## GaIn$_{5}$P$_{4}$As$_{2}$ (space group P1)
r2SCAN+D3(BJ)-ATM results
remark: doubtful: it includes the strain energy of another functional's geometry
E$_{f}$: -0.38 eV/atom

## MnHgBeSe$_{3}$ (space group Imm2)
HSE06 results
remark: not the ground state
E$_{f}$: -0.69 eV/atom

## SnCu$_{4}$Pd (space group F-43m)
TPSS results
remark: doubtful: it includes the strain energy of another functional's geometry
E$_{f}$: -0.10 eV/atom

## InCuIrHf (space group F-43m)
LDA results
E$_{f}$: -0.43 eV/atom

## Cs2Au2HfSe3S (space group P1)
rev-vdW-DF2 results
remark: doubtful: it includes the strain energy of another functional's geometry
E$_{f}$: -0.97 eV/atom

## LaSi$_{2}$NbO$_{8}$ (space group I-4m2)
PBEsol results
E$_{f}$: -2.85 eV/atom

## Cs$_{2}$Sb$_{2}$STe$_{3}$ (space group P1)
MACE-MPA-0 (machine-learned potential) results
E$_{f}$: -0.61 eV/atom

## InCu$_{4}$Au (space group F-43m)
HSE06 results
remark: doubtful: it includes the strain energy of another functional's geometry
E$_{f}$: -0.04 eV/atom

## Sc$_{4}$Pb$_{3}$O$_{9}$ (space group R-3)
r²SCAN results
E$_{f}$: -2.76 eV/atom

## AgInSeS (space group I212121)
r²SCAN results
E$_{f}$: -0.56 eV/atom

## PbMgBiH (space group P4/nmm)
HSE06 results
E$_{f}$: 0.07 eV/atom

## In$_{3}$PtIr$_{2}$Mg$_{3}$ (space group P-62m)
r2SCAN+SOC results
E$_{f}$: -0.40 eV/atom

## La$_{2}$LiO$_{3}$H (space group Immm)
RPA@r2SCAN results
remark: doubtful: it includes the strain energy of another functional's geometry
E$_{f}$: -2.74 eV/atom

## Al$_{4}$Co$_{4}$SiGe (space group C2/m)
HSE06 results
E$_{f}$: -0.27 eV/atom

## HfZr5Rh4Cu2 (space group I4mm)
PET-MAD-S 1.6 (machine-learned potential) results
E$_{f}$: -0.59 eV/atom

## Zn$_{2}$Ti$_{3}$Ge (space group P4/mmm)
HSE06 results
remark: doubtful: it includes the strain energy of another functional's geometry
E$_{f}$: -0.29 eV/atom